Computed values

compound	symmetry	system	functional	remark	result
trigonal Cu₂CaAs₂	P-3m1	(11-20) slab, 4.0 Å thick layer	r2SCAN+SOC	doubtful: it includes the strain energy of another functional's geometry	surface energy γ 0.67 J m⁻²
monoclinic W₄NbS₈Se₂	Cm	-	HSE06	doubtful: it includes the strain energy of another functional's geometry	formation energy -0.88 eV per atom
orthorhombic Ag₂K₂GeSe₄	Fddd	-	LDA	doubtful: it includes the strain energy of another functional's geometry	formation energy -0.56 eV per atom
Mg5Ni	P-62m	neutral Mg-on-Ni antisite, 36-atom cell, Ni-rich	SCAN	doubtful: it includes the strain energy of another functional's geometry	E_f 0.14 eV
tetragonal ReCs₂FBr₅	I4mm	neutral Cs vacancy (V(Cs)), 36-atom supercell, referenced to the pure elements	mBEEF	not the ground state; doubtful: it includes the strain energy of another functional's geometry	E_f 4.60 eV
orthorhombic Bi₃Mg₃Ga₂	Fmmm	-	PET-MAD-S 1.6 (machine-learned potential)	-	formation energy 0.02 eV per atom
monoclinic barium bismuthate	C2/m	W substituting for Bi (W(Bi)) (site 2 of 2), site fraction 1/6	PBEsol	-	mean density of states in a window of roughly ±0.4 eV centred on EF 0.098 states/eV per atom
tetragonal ZnNiCoTi	I-4m2	(100) slab, 5.8 Å thick layer	HSE06	doubtful: it includes the strain energy of another functional's geometry	surface energy γ 2.38 J m⁻²
cubic Co₄HfY	F-43m	neutral antisite Hf on the Y sublattice (Hf(Y)), 24-atom supercell, referenced to the pure elements	MS-PBEl	doubtful: it includes the strain energy of another functional's geometry	E_f -0.88 eV
hexagonal ZnAuTi₄C₂	P-6m2	-	r2SCAN	-	cell length a 3.053 Å; unit cell dimension c 13.63 Å; ρ 7.211 g/cm^3; average nearest-neighbour interatomic distance 2.296 Å; minimum nearest-neighbour distance 2.107 Å
trigonal Ti₂Al₂BaO₈	P-3	-	HSE06	-	calculated maximum gap around the Fermi energy 6.567 eV; calculated ε(lowest unoccupied) − ε(highest occupied) 6.567 eV
rhombohedral MnPbMg₂O₆	R3	Sb substituting for Mg (Sb(Mg)) (site 1 of 2), site fraction 1/8	r2SCAN+rVV10	doubtful: the moment doesn't fit the electron count, so bands are partly filled on this k-mesh	calculated maximum gap around the Fermi energy 0.508 eV; calculated ε(lowest unoccupied) − ε(highest occupied) 0.000 eV
monoclinic AlSr₂GeP	P2₁/m	(010) slab, 4.2 Å thick layer	r2SCAN	-	surface energy γ 0.61 J m⁻²
monoclinic Zr₂HfCa₃N₆	C2/m	As substituting for N (As(N)) (next to 3 Ca, 2 Hf and 1 Zr), site fraction 1/18	PBEsol	-	energy of substitution 3.50 eV
VCr5Mo	P21/m	-	PBEsol	-	mean nearest-neighbour (NN) distance of molybdenum for a coordination number of 8 2.517 Å; mean nearest-neighbour (NN) distance of chromium for a coordination number of 8 2.493 Å
SrInSn4	Immm	-	HSE06	-	mean density of states in a window of roughly ±0.4 eV centred on EF 0.367 states/eV per atom